First-principles data

Task: estimate the a calculation of effective masses (r²SCAN on HSE06's structure, without spin-orbit coupling) result for thallium monofluoride (TlF) (Pbcm, #57).
Answer: hole effective mass in the lightest direction 2.85 mₑ, hole effective mass in the heaviest direction 3.71 mₑ, energy separation between the highest and second-highest valence bands at the VBM k-point 0.20 eV, minimum interband spacing to the next-higher band over near-edge electron states 0.00 eV, minimum splitting between the top two valence bands near the VBM 0.00 eV and mean m* of the heavier charge carrier (r²SCAN) 3.19 mₑ

Q: What does DFT-r2SCAN give for ZnGa2TiN4 (P21, #4)?
A: The high-frequency dielectric constant ε∞ (r2SCAN) is 6.29.

Q: What does r²SCAN+rVV10 give for KAc5Te6S6 (Pmm2, #25)?
A: The total magnetic moment per atom is 0.00 μ_B/atom.

Task: estimate the DFT-r2SCAN result for NiAuCrS3 (P3m1, #156).
Answer: enthalpy of formation -0.63 eV atom⁻¹

Q: What does r²SCAN, of the electrons alone, at long wavelengths give for Na2AlBS4 (C2, #5)?
A: The optical birefringence is 0.024 and the RI is 2.069.

Task: estimate the DFT-r2SCAN result for YMgSnH (P-6m2, #187).
Answer: electron effective mass in the lightest direction 0.27 mₑ, electron effective mass in the heaviest direction 0.36 mₑ, m*_DOS,e 0.28 mₑ, splitting between the lowest and next conduction bands at the conduction band minimum 1.76 eV, minimum interband spacing to the next-higher band over near-edge electron states 1.33 eV and hole effective mass in the lightest direction 0.77 mₑ

Task: estimate the r²SCAN+rVV10 result for NaLi3N (P3m1, #156).
Answer: lowest plasma energy ħω_p over all polarisations 0.09 eV, integrated solar absorptance A_sol of an optically flat surface 55 %, −Re(ε)/Im(ε) at a wavelength of 1550 nm 2.93, 1550 nm reflectivity 75 % and polarised reflectance contrast ΔR at 1550 nm 55 points

Task: estimate the DFT-r2SCAN result for GeB2O5 (Pna21, #33) (remark: without LO-TO splitting).
Answer: ω_max(Γ) 1434 1/cm

Q: What does DFT-PBEsol give for Pd6CdPb (Fm-3m, #225)?
A: The total magnetic moment per atom is 0.00 μ_B/atom.

Q: What does DFT-HSE06 give for Pb2(BO3)F (Cm, #8)?
A: The calculated minimum direct band gap is 4.87 eV and the volumetric mass density is 6.50 g/cc.

Task: estimate the r²SCAN+rVV10 result for Pb2Cu2Te3 (Pnma, #62).
Answer: volumetric mass density 7.52 g/cc, formation energy ΔEcp relative to the most competing phases 95 meV/atom and atomisation energy per atom 3.35 eV atom⁻¹

Task: estimate the crystal optics for second-harmonic generation (r²SCAN+rVV10's bands, shifted to HSE06's gap) result for LaBiSb2O8 (C2, #5) (wavelength: 1064).
Answer: birefringence at a wavelength of 1064 nm 0.089 and shortest phase-matching SHG output wavelength 399 nm

Q: What does DFT-r2SCAN give for zinc-blende AlAs (F-43m)?
A: The volumetric mass density is 3.70 g/cc, the formation energy ΔEcp relative to the most competing phases is -626 meV/atom and the atomisation energy per atom is 3.86 eV atom⁻¹.
Experimentally, it has a density of 3.73 g/cm³ (300 K) and a cohesive energy of 3.78 eV per atom.

Task: estimate the Boltzmann equation in PET-MAD, on a structure that the potential relaxed and DFT didn't result for Cs2SnTe5 (I4/mcm, #140) (temperature: 300).
Answer: average κL at room temperature (MLIP, BTE) 0.44 W m-1 K-1, phonon thermal conductivity in the direction of highest conductivity at room temperature from Boltzmann transport calculations with an ML potential 0.65 W m-1 K-1, lattice thermal conductivity along the least conductive direction at room temperature (BTE, machine-learned potential) 0.33 W m-1 K-1, MLIP-based Boltzmann-transport lattice thermal conductivity anisotropy (highest/lowest direction) at room temperature 1.94, average isotopically pure lattice thermal conductivity at room temperature (BTE, machine-learning potential) 0.44 W m-1 K-1 and mean frequency-normalised phonon linewidth at room temperature from MLIP-based Boltzmann transport 4.0 %

Task: estimate the G0W0 with spin-orbit coupling result for KCdBS3 (P1, #1).
Answer: calculated bandgap energy 3.79 eV

Q: What does DFT-PBEsol give for Ba4Mo8N17 (P312)?
A: The volumetric mass density is 5.50 g/cc and the electronic density of states at the Fermi level N(EF) is 0.22 per eV per atom.

Task: estimate the DFT-HSE06 result for LaSi2P6 (Cmc21, #36).
Answer: calculated bandgap energy 1.42 eV

Q: What does a learned potential, at 300 K with vibrations, on a structure that the potential relaxed and DFT didn't give for LuRu2Sb (Fm-3m)?
A: The MLIP atomic volume at room temperature with phonon contributions is 16.80 Å3/atom.

Task: estimate the DFT-r2SCAN result for Al5Sb2As3 (I-4m2).
Answer: volumetric mass density 3.95 g/cc, formation energy ΔEcp relative to the most competing phases 32 meV/atom and atomisation energy per atom 3.62 eV atom⁻¹

Q: What does r²SCAN, for the best-conducting or the mean polarisation give for Mg3Ag12Cd3Al2 (R3, #146)?
A: The ħω_p of the lowest plasmon (most conductive polarisation or polarisation average) is 7.71 eV.

Task: estimate the r²SCAN+rVV10 result for lanthanum diiodide (LaI2) (I4/mmm, #139).
Answer: total magnetic moment per atom 0.00 μ_B/atom

Q: What does r²SCAN+rVV10 give for Li2VO2N (Cmc21, #36)?
A: The volumetric mass density is 2.90 g/cc, the formation energy ΔEcp relative to the most competing phases is 4 meV/atom and the atomisation energy per atom is 5.17 eV atom⁻¹.

Q: What does r²SCAN+rVV10 give for Tl4(I2)(IO3)2I2 (P-1, #2)?
A: The mean atomic volume is 26.1 Å3/atom.

Q: What does DFT-r2SCAN give for CsVWO6 (Ima2, #46) (remark: without LO-TO splitting)?
A: The ω_max(Γ) is 970 1/cm.

Q: What does r²SCAN+rVV10 give for Cs3PdClF4 (P2/m, #10)?
A: The mean atomic volume is 30.4 Å3/atom.

Task: estimate the r²SCAN+rVV10 result for ZnAl2GeP4 (P2221, #17).
Answer: enthalpy of formation -0.49 eV atom⁻¹

Task: estimate the Boltzmann transport with scattering in proportion to the density of states (r²SCAN's bands fitted to HSE06's, with spin-orbit coupling) result for BeICl (C2/c, #15) (temperature: 300, bands: hse06, doping: 19).
Answer: thermoelectric power for 10¹⁹ electrons/cm³ at room temperature in the DOS scattering model -192 μV/K and Seebeck coefficient at room temperature and a hole concentration of 10¹⁹ cm⁻³ (scattering rate proportional to the DOS) 241 μV/K

Q: What does DFT-HSE06 give for Ba2CuSbF2 (R3m)?
A: The calculated bandgap energy is 0.75 eV.

Task: estimate the linear response in r²SCAN result for TiNb4In (Cmmm, #65).
Answer: EPC constant λ calculated with r2SCAN 0.74

Q: What does phonons alone in r²SCAN, at 300 K give for Zr2Ga3 (Fdd2, #43)?
A: The mean free path of conduction electrons at room temperature with the r2SCAN meta-GGA is 5.5 nm.

Task: estimate the r²SCAN+rVV10 result for PdGe2Se2S2 (P2/m).
Answer: enthalpy of formation -0.36 eV atom⁻¹

Task: estimate the r²SCAN+rVV10 result for rubidium tetrafluoridobromate(III) (RbBrF4) (I4/mcm, #140).
Answer: volumetric mass density 3.53 g/cc, formation energy ΔEcp relative to the most competing phases -61 meV/atom and atomisation energy per atom 2.75 eV atom⁻¹